Simulation summary

We ran LAK on r2SCAN geometries on an O atom (bonded to 2 In and 1 Zn; 2.89 Å from the defect) at interstitial H (charge -1; as a hydroxyl; nearest metals In at 2.6 Å, In at 2.6 Å, In at 2.7 Å, Zn at 2.9 Å and In at 2.9 Å) in amorphous ternary oxide containing indium and zinc in a mole ratio of 5 to 1 (remark: such values missed their lab check; a learned potential made the glass; it may ionize in a larger cell; metals trap two of the electrons, and in HSE06 such forms are almost never as stable as charge +1; includes a lasting rearrangement of the glass; the sign means little, as η is near 1) and found that its C_Q(¹⁷O) is -3.48 MHz.

When an O atom (bonded to 2 In, 1 Ga and 1 Zn; 2.89 Å from the defect) at interstitial H (charge +1; as a hydroxyl; nearest metals In at 2.5 Å, In at 2.6 Å, Ga at 2.9 Å, In at 3.2 Å and In at 3.5 Å) in low-density a-InGaZnO4 (ρ = 5.53 g/cm³) is calculated with HSE06 on r2SCAN geometries (remark: such values missed their lab check; a learned potential made the glass), the C_Q(¹⁷O) is 1.01 MHz.

We ran HSE06 on r2SCAN geometries on an O atom (bonded to 1 In, 1 Ga and 1 Zn; 3.18 Å from the defect) at an O vacancy holding one H (charge -1; as H on metal; the missing O was bonded to 1 In, 1 Ga and 2 Zn; nearest metals Ga at 2.0 Å, Zn at 2.1 Å, Zn at 2.1 Å, In at 2.5 Å and Ga at 3.3 Å) in non-crystalline In–Ga–Zn oxide with [In]:[Ga]:[Zn] = 3:1:2 (remark: such values missed their lab check; a learned potential made the glass; it may ionize in a larger cell; metals trap two of the electrons, and in HSE06 such forms are almost never as stable as charge +1) and found that its C_Q(¹⁷O) is 4.77 MHz.

When an O atom (bonded to 2 In and 1 Ga; 3.28 Å from the defect) at interstitial H (charge -1; as a hydroxyl; nearest metals Zn at 2.3 Å, Ga at 2.5 Å, In at 2.7 Å, In at 3.0 Å and Ga at 3.1 Å) in non-crystalline In–Ga–Zn oxide with [In]:[Ga]:[Zn] = 2:3:1 is calculated with HSE06 on r2SCAN geometries (remark: such values missed their lab check; a learned potential made the glass; it may ionize in a larger cell; metals trap two of the electrons, and in HSE06 such forms are almost never as stable as charge +1; includes a lasting rearrangement of the glass), the C_Q(¹⁷O) is 5.42 MHz.

When an O atom (bonded to 3 Ga; 3.78 Å from the defect) at interstitial H (charge +1; as a hydroxyl; nearest metals Ga at 2.3 Å, Ga at 2.6 Å, Ga at 2.7 Å, Ga at 2.7 Å and Ga at 2.9 Å) in amorphous Ga2O3 (a-Ga2O3) is calculated with HSE06 on r2SCAN geometries (remark: such values missed their lab check; a learned potential made the glass), the C_Q(¹⁷O) is 3.54 MHz.

When an O atom (bonded to 2 In and 1 Ga; 2.80 Å from the defect) at an O vacancy holding one H (charge +1; as H on metal; the missing O was bonded to 2 In and 1 Ga; nearest metals Ga at 2.0 Å, In at 2.3 Å, In at 2.7 Å, Zn at 3.7 Å and Ga at 3.8 Å) in non-crystalline In–Ga–Zn oxide with [In]:[Ga]:[Zn] = 10:1:1 is calculated with r²SCAN (remark: such values missed their lab check; a learned potential made the glass), the C_Q(¹⁷O) is -4.72 MHz and the electric-field-gradient (EFG) asymmetry η is 0.83.

When an O atom (bonded to 1 Ga and 2 Zn; 3.97 Å from the defect) at interstitial H (charge +1; as a hydroxyl; nearest metals Zn at 2.4 Å, Zn at 2.5 Å, Zn at 2.6 Å, Zn at 3.2 Å and Zn at 3.2 Å) in amorphous ternary oxide containing gallium and zinc in a mole ratio of 1 to 2 is calculated with r²SCAN (remark: such values missed their lab check; a learned potential made the glass), the C_Q(¹⁷O) is 4.78 MHz and the electric-field-gradient (EFG) asymmetry η is 0.78.

We ran r2SCAN with semicore states on an O atom (bonded to 1 In, 2 Ga and 1 Zn at 1.88 to 2.29 Å) in non-crystalline In–Ga–Zn oxide with [In]:[Ga]:[Zn] = 2:1:2 (melt-quench model no. 5, without defects) (remark: such values missed their lab check; a learned potential made the glass) and found that its C_Q(¹⁷O) is 1.29 MHz.

When an O atom (bonded to 2 Ga and 1 Zn at 1.80 to 2.10 Å) (the higher in coupling of 2 such) in amorphous ternary oxide containing gallium and zinc in a mole ratio of 2 to 1 (melt-quench model no. 7, without defects) is calculated with r2SCAN with semicore states (remark: such values missed their lab check; a learned potential made the glass), the C_Q(¹⁷O) is 5.06 MHz.

We ran r²SCAN on an O atom (bonded to 3 Ga; 3.68 Å from the defect) at an O vacancy with two H 2.7 and 4.2 Å away (charge +2; as one H on metal and a hydroxyl; the missing O was bonded to 3 Ga; the metals nearest to the vacant site are Ga at 2.0 Å, Ga at 2.1 Å, Ga at 2.4 Å, Ga at 2.8 Å and Ga at 3.4 Å) in amorphous ternary oxide containing gallium and zinc in a mole ratio of 5 to 1 (remark: such values missed their lab check; a learned potential made the glass) and found that its C_Q(¹⁷O) is 4.76 MHz and its electric-field-gradient (EFG) asymmetry η is 0.59.

We ran LAK on r2SCAN geometries on an O atom (bonded to 1 In and 2 Ga; 2.64 Å from the defect) at an O vacancy holding one H (charge +1; as H on metal; the missing O was bonded to 1 In and 2 Ga; nearest metals Ga at 1.7 Å, In at 2.1 Å, Ga at 2.3 Å, Ga at 3.2 Å and Ga at 3.4 Å) in amorphous ternary oxide containing indium and gallium in a mole ratio of 1 to 5 (remark: such values missed their lab check; a learned potential made the glass) and found that its C_Q(¹⁷O) is 5.76 MHz.

We ran r²SCAN on an O atom (bonded to 1 In, 1 Ga and 1 Zn; 2.62 Å from the defect) at an O vacancy with one H 3.6 Å away (charge -1; as H on metal; the missing O was bonded to 1 In, 2 Ga and 1 Zn; the metals nearest to the vacant site are Ga at 1.3 Å, In at 1.7 Å, Zn at 2.7 Å, Ga at 3.1 Å and Zn at 3.3 Å) in non-crystalline In–Ga–Zn oxide with [In]:[Ga]:[Zn] = 2:1:3 (remark: such values missed their lab check; a learned potential made the glass; metals trap two of the electrons, and in HSE06 such forms are almost never as stable as charge +1) and found that its C_Q(¹⁷O) is 4.64 MHz and its electric-field-gradient (EFG) asymmetry η is 0.24.

We ran r²SCAN on an O atom (bonded to 3 Ga; 3.49 Å from the defect) at interstitial H (charge -1; as a hydroxyl; nearest metals Ga at 2.5 Å, Ga at 2.7 Å, In at 2.7 Å, In at 2.7 Å and Zn at 2.8 Å) in non-crystalline In–Ga–Zn oxide with [In]:[Ga]:[Zn] = 1:4:1 (remark: such values missed their lab check; a learned potential made the glass; metals trap two of the electrons, and in HSE06 such forms are almost never as stable as charge +1; includes a lasting rearrangement of the glass) and found that its C_Q(¹⁷O) is 5.90 MHz and its electric-field-gradient (EFG) asymmetry η is 0.39.

We ran r²SCAN on an O atom (bonded to 3 Ga; 3.90 Å from the defect) at an O vacancy holding one H (charge -1; as H on metal; the missing O was bonded to 3 Ga; nearest metals Ga at 1.6 Å, Ga at 2.1 Å, Ga at 2.9 Å, In at 3.1 Å and In at 3.4 Å) in amorphous ternary oxide containing indium and gallium in a mole ratio of 1 to 2 (remark: such values missed their lab check; a learned potential made the glass; metals trap two of the electrons, and in HSE06 such forms are almost never as stable as charge +1; includes a lasting rearrangement of the glass) and found that its C_Q(¹⁷O) is 5.49 MHz and its electric-field-gradient (EFG) asymmetry η is 0.59.

We ran HSE06 on r2SCAN geometries on an O atom (bonded to 1 Ga and 2 Zn; to 1 Ga and 3 Zn without the defect; 3.08 Å from the defect) at an O vacancy with one H 3.6 Å away (charge -1; as H on metal; the missing O was bonded to 1 Ga and 3 Zn; the metals nearest to the vacant site are Zn at 1.2 Å, Ga at 1.6 Å, Zn at 2.4 Å, Ga at 3.0 Å and Ga at 3.5 Å) in non-crystalline In–Ga–Zn oxide with [In]:[Ga]:[Zn] = 1:3:2 (remark: such values missed their lab check; a learned potential made the glass; metals trap two of the electrons, and in HSE06 such forms are almost never as stable as charge +1) and found that its C_Q(¹⁷O) is 6.24 MHz.

We ran LAK on r2SCAN geometries on an O atom (neighbours Ga at 1.84 Å (which has 4 O), Zn at 2.04 Å (5 O), Zn at 2.17 Å (4 O), In at 2.22 Å (4 O); 2.71 Å from the defect) at an O vacancy (charge 0; the missing O was bonded to 2 In and 2 Zn; nearest metals In at 1.6 Å, In at 1.8 Å, Zn at 2.3 Å, Zn at 2.5 Å and Zn at 3.2 Å) in amorphous In-Ga-Zn oxide (In:Ga:Zn = 3:1:1) (remark: such values missed their lab check; a learned potential made the glass; includes a lasting rearrangement of the glass) and found that its C_Q(¹⁷O) is -4.61 MHz and its electric-field-gradient (EFG) asymmetry η is 0.78.